Simulation summary

Crystal  Symmetry  System  Theory  Remark  Result
Y6CSe5  #12  (010) facet, 11.9 Å film  DFT (r2SCAN)  -  vacuum work function 2.8 eV
BeP2  #14  -  HSEsol  -  calculated Eg 1.7 eV
Ca2Au3Zn6  #189  (10-10) facet, 19.8 Å film  hybrid DFT (HSE06)  -  calculated Eg 0.0 eV
YCu2Ga2  #129  (100) facet, 8.1 Å film  DFT (PBEsol)  -  vacuum work function 4.1 eV
SrCF  C2/m  -  DFT (r2SCAN)  -  volume 18 Å3/atom
AgCu2  I4/mmm  neutral Ag vacancy, 27-atom cell  DFT (r2SCAN)  -  electronic DOS in a window of about ±0.4 eV centered on the Fermi energy 0.262 states/eV per atom
Sr2HgP2  #36  substitutional arsenic impurity at the phosphorus site (8-fold site), 1 in 12  PBEsol+D3  doubtful: it includes the strain energy of another functional's geometry  substitution energy -0.1 eV
B7N5P2  R3m  Si substituting for P (site 2 of 2), 25% Si  hybrid DFT (HSE06)  doubtful: the cell isn't fully relaxed  electronic DOS in a window of about ±0.4 eV centered on the Fermi energy 0.054 states/eV per atom
HfSTe  -  substitutional bromine impurity at the sulfur site in a sheet, 12.5% Br  DFT (PBEsol)  -  electronic DOS in a window of about ±0.4 eV centered on the Fermi energy 0.255 states/eV per atom
SrPtO3  #148  (11-20) facet, 5.5 Å film  r²SCAN+D3(BJ)  -  vacuum work function 4.6 eV
Zr5MnSb2  #140  (101) facet, 12.2 Å film  DFT (LDA)  -  electronic DOS in a window of about ±0.2 eV centered on the Fermi energy 1.085 states/eV per atom; spin polarization near EF 5.79 %; maximum local spin moment 1.120 μB
Zn3CdSSe2Te  Pm  -  DFT (PBEsol)  -  orientationally averaged effective hole mass (harmonic average) 0.184 mₑ; G_VRH 23.62 GPa; isotropic Young's modulus in the Voigt–Reuss–Hill (VRH) scheme 62.49 GPa; max. Γ phonon freq. (computed cell) 273.9 cm⁻¹; E_mix (ref. Cd4SSe2Te and Zn4SSe2Te, both Amm2) 16.49 meV per atom; Voigt-Reuss-Hill Poisson ratio ν_VRH 0.323
Sc6RhAs2  #189  (10-10) facet, 12.7 Å film  DFT (r2SCAN)  -  vacuum work function 2.9 eV
K2TeSe3  P21/c  (001) surface, 18.8 Å film  hybrid DFT (HSE06)  -  E_vac − E_CBM 3.1 eV
In2Ga4SeS5  #8  -  rev-vdW-DF2  -  formation enthalpy -0.6 eV per atom
ordered Zr0.8Ti0.2In  #123  -  DFT (PBEsol)  without LO-TO splitting  highest-frequency Γ mode without LO–TO splitting 219 cm⁻¹
V4Mo5  #12  (110) facet, 14.9 Å film  DFT (r2SCAN)  -  electronic DOS in a window of about ±0.2 eV centered on the Fermi energy 0.785 states/eV per atom
YMn2Al5  #139  neutral yttrium antisite on the aluminum site (12-fold site), 32-atom cell, from the pure elements  DFT (PBEsol)  -  E_f 1.6 eV
Nb2CuCS2  #156  (11-20) facet, 5.0 Å film  hybrid DFT (HSE06)  -  vacuum work function 4.8 eV
CaSnS2  #129  (100) facet, 8.1 Å film  DFT (r2SCAN)  -  surface energy σ 0.3 J m⁻²
Ni6TiSi2Ge2  #38  -  hybrid DFT (HSE06)  -  formation enthalpy -0.5 eV per atom
Mg3Pt2Au  P4/mmm  neutral Mg-on-Au antisite, 54-atom cell, from the pure elements  PET-OMat-S (machine-learned potential)  -  E_f 0.9 eV
TaW2Mo  #216  (110) facet, 4.5 Å film  EAM (force field)  -  surface energy σ 2.3 J m⁻²
tetragonal PbTiO3  -  substitutional gallium impurity at the lead site, 25% Ga  DFT (PBEsol)  -  total spin magnetic moment of the cell 1 μB
GeSb2Te4  #160  substitutional magnesium impurity at the germanium site, 14.3% Mg  hybrid DFT (HSE06)  -  calculated maximum bandgap in the neighbourhood of the Fermi energy 0.528 eV; calculated highest occupied to lowest unoccupied eigenvalue gap 0.528 eV
RuNi  #156  (11-20) facet, 6.6 Å film  HSEsol  -  calculated Eg 0.0 eV
Pd3In  #221  substitutional silver impurity at the indium site, 1 in 8  r²SCAN-L  -  electronic DOS in a window of about ±0.4 eV centered on the Fermi energy 0.771 states/eV per atom
AsP5  Cm  -  HSE06+D3  -  lattice constant a 10.77 Å; b 3.323 Å; unit-cell edge length c 8.150 Å; crystal density 3.105 g/cc; average nearest-neighbour interatomic distance 2.238 Å; conventional unit cell angle β 122.6 degrees
YZr3N4  #221  substitutional tantalum impurity at the zirconium site, 1 in 12  hybrid DFT (HSE06)  -  substitution energy 2.1 eV
SrAs3  C2/m  Ge substituting for As (6-fold site), 8.33% Ge  DFT (r2SCAN)  -  electronic DOS in a window of about ±0.4 eV centered on the Fermi energy 0.146 states/eV per atom
ordered Sn0.6Ge0.4  #5  substitutional antimony impurity at the tin site (site 1 of 6), 1 in 18  DFT (LDA)  doubtful: it includes the strain energy of another functional's geometry  substitution energy 0.4 eV
Mn3TeO8  C2/m  N substituting for O (site 1 of 3), 6.25% N  DFT (r2SCAN)  not the ground state  electronic DOS in a window of about ±0.4 eV centered on the Fermi energy 0.137 states/eV per atom; spin polarization near EF 94.83 %; total spin magnetic moment of the cell 21 μB; maximum local spin moment 3.365 μB